Simulation summary

[PBE] KLaO6Zr2 [Fm-3m, #225]: energy relative to the Pmma structure = 126.4 meV/atom
[PBE] CuRh [Pm-3m, #221]: energy relative to the Pmma structure = 41.52 meV/atom, Poisson's ratio (Hill average) = 0.384
[r2SCAN+D3(BJ)] 2H-CSi [P6_3mc, #186], starting from the wurtzite structure (remark: doubtful: it includes the strain energy of another functional's geometry): energy relative to the Pmma structure = -904.6 meV/atom
[r2SCAN+D3(BJ)] Bi [P6_3/mmc, #194] (remark: doubtful: it includes the strain energy of another functional's geometry): energy relative to the Pmma structure = 154.8 meV/atom